We ran HSE06 on indium disilicate (C2/m, no. 12) (uniaxial strain ∥ [001]: +1%) and found that its lowest optical phonon at the zone centre (negative if imaginary) is 110.4 cm⁻¹.